Calculated properties

| crystal | system | method | remark | result |
|---|---|---|---|---|
| Tb-doped polar orthorhombic ZrO2 (Pca2₁) with Tb on 6.25% of cation sites and charge-compensating vacancies on 1.56% of O sites | zero stress, single Zr30Tb2O63 SQS cell, homogeneous polarization switching with polar and spacer layers interchanged | r2SCAN+rVV10 | 4f levels left out | cell volume per cation at the saddle point 34.33 Å3; theoretical VBM–CBM gap (at the transition state) 4.3 eV |
| wurtzite ZnO doped with 25% Ca on the cation sites | biaxially strained (+2%) (0001) film, single Zn36Ca12O48 SQS, coherent polarization reversal through the layered hexagonal phase | r2SCAN+rVV10 | - | cell volume per cation at the saddle point 24.13 Å3; c/a (TS) 1.372; theoretical VBM–CBM gap (at the transition state) 2.1 eV |
| wurtzite GaN with Gd on 33.3% of the cation sites | (0001) film at +1% biaxial strain, one quasi-random Ga32Gd16N48 cell, uniform polarization reversal through the layered hexagonal structure | r2SCAN+rVV10 | 4f levels left out | cell volume per cation at the saddle point 26.61 Å3; c/a (TS) 1.512; theoretical VBM–CBM gap (at the transition state) 1.5 eV |
| zb-Al0.75Sc0.25N supercell whose cation sublattice is 8.33% silicon and whose anion sublattice is 8.33% carbon | unstressed, disorder represented by a single Al32Sc12Si4C4N44 quasirandom cell | r2SCAN+rVV10 | - | volume/cation 22.61 Å3 |
| antipolar orthorhombic Pbca ZrO2 with cation fractions of 3.12% calcium and 6.25% niobium | unstressed, disorder represented by a single Zr29Nb2CaO64 quasirandom cell | r2SCAN+rVV10 | - | volume/cation 33.59 Å3 |
| non-polar orthorhombic (Pbcn) Hf0.5Zr0.5O2 with S on 1.56% of the anion sites | unstressed, disorder represented by a single Hf16Zr16O63S quasirandom cell | r2SCAN+rVV10 | - | volume/cation 36.87 Å3 |